{"compound": "orthorhombic FeCoNi2 (110)", "space_group": "Pmmm, no. 47", "system": "4.0 Å thin film", "method": "PBEsol", "surface energy [J/m²]": 2.01}
{"compound": "TiSn2S4Se2", "space_group": "Cm", "system": "sheet, 1 layer", "method": "r2SCAN+rVV10", "remark": "doubtful", "ionization potential [eV]": 6.39}
{"compound": "orthorhombic HfGeSiN4", "space_group": "I2_12_12_1, no. 24", "method": "r2SCAN+rVV10", "remark": "doubtful: it includes the strain energy of another functional's geometry", "formation energy [eV per atom]": -1.10}
{"compound": "trigonal Na2PtC2", "space_group": "P-3m1, no. 164", "system": "neutral Cu in an interstitial position, 30-atom supercell", "method": "r2SCAN", "largest shift of a host atom [Å]": 0.522}
{"compound": "Sn2GeSeTe2", "space_group": "P3m1", "system": "(11-20) surface, 8.5 Å film", "method": "r2SCAN", "ionization potential [eV]": 4.89}
{"compound": "monoclinic GeSiN2O", "space_group": "Cm, no. 8", "method": "PBE0", "calculated widest gap near the Fermi level [eV]": 5.755, "calculated gap between filled and empty levels [eV]": 5.755}
{"compound": "Al2PAs", "space_group": "R3m", "system": "neutral As vacancy, 28-atom cell", "method": "HSE06+D3(BJ)", "remark": "doubtful", "net spin moment of the cell [μB]": 1}
{"compound": "PdPtGeSi", "space_group": "Pmn21", "system": "(100) surface, 5.4 Å film", "method": "rev-vdW-DF2", "work function [eV]": 4.85}
{"compound": "tetragonal WMo2 (110)", "space_group": "I4/mmm, no. 139", "system": "6.7 Å thin film", "method": "optB88-vdW", "work function [eV]": 5.07}
{"compound": "Bi2Ti4O11", "space_group": "C2/m", "method": "PW91", "calculated widest gap near the Fermi level [eV]": 2.134, "calculated gap between filled and empty levels [eV]": 2.134, "measured": "Bi2Ti4O11 (monoclinic, C2/c): optical gap = 3.24 eV (powder, UV-Vis diffuse reflectance)"}
{"compound": "monoclinic Sb3GaSeS3Te2", "space_group": "Cm, no. 8", "system": "freestanding sheet, 1 ML", "method": "r2SCAN+D4", "remark": "doubtful", "electron affinity [eV]": 5.05}
{"compound": "triclinic Ba3B6SnGeO16", "space_group": "P1, no. 1", "method": "PBE", "remark": "doubtful: it includes the strain energy of another functional's geometry", "formation energy [eV per atom]": -2.42}
{"compound": "trigonal W3MoSSe7", "space_group": "P3m1, no. 156", "system": "neutral missing W atom (site 3 of 3), 36-atom cell, chemical potentials of the pure elements", "method": "r2SCAN+rVV10", "remark": "doubtful: it includes the strain energy of another functional's geometry", "formation energy [eV]": 5.33}
{"compound": "orthorhombic ThWB4", "space_group": "Cmmm, no. 65", "method": "r2SCAN+SOC", "density of states within about 0.4 eV of the Fermi level [states/eV per atom]": 0.300}
{"compound": "Bi4O4I3Br", "space_group": "Pm", "method": "LDA", "hole mass (harmonic mean over directions) [m_e]": 0.834}
{"compound": "InN", "space_group": "F-43m", "system": "C substituting for N, 1 in 16", "method": "PBEsol", "lattice constant a [Å]": 4.997, "mean distance from the doped site to its 4 nearest neighbours [Å]": 2.163, "change in volume per atom [%]": 0.450}